PdAuAgIn (space group I-4m2), (100) surface, 10.4 Å film
functional: r2SCAN meta-GGA
remark: doubtful
mean density of states in a window of roughly ±0.2 eV centred on E_F: 0.360 states/eV per atom

(100) Ba2AgO4 surface (space group #139), 10.3 Å slab
functional: DFT-LDA
computed E_g: 0.00 eV

SrGe2O5 (space group #15), In on the Ge site (6-fold site), substitution level 1/8
functional: r2SCAN+D3(BJ)
total spin magnetic moment of the cell: 1 Bohr magnetons
highest spin magnetic moment among all atomic sites: 0.266 Bohr magnetons

alpha-rhombohedral elemental boron, substitutional Li (6-fold site), substitution level 1/48
functional: DFT (PBEsol)
substitution energy: 3.75 eV